Calculated properties

According to PET-MAD-S 1.6+D3(BJ) (machine-learned potential), trigonal ZrSn2S3Se3 (No. 156) (+1.5% uniaxial strain along [11-20]) has a lowest optical phonon at the zone centre (negative if imaginary) of 21.18 cm⁻¹.

At the PBEsol level, Fr4K2IBr5 (Cm) (remark: doubtful) shows a hole mass (harmonic mean over directions) of 2.344 m_e.

At the LDA level, AgCu5 (P4/mmm) (+0.75% uniaxial strain along [110]) shows a volume of 11.9 Å³ per atom.

At the LDA level, L10 AuCu (No. 123) (-2.4% uniaxial strain along [001]) (remark: doubtful: the k-mesh, or the interpolation on it, may be too coarse) shows an energy relative to the unstrained cell of 2.243 meV/atom and a uniaxial stress, positive in tension of -0.793 GPa.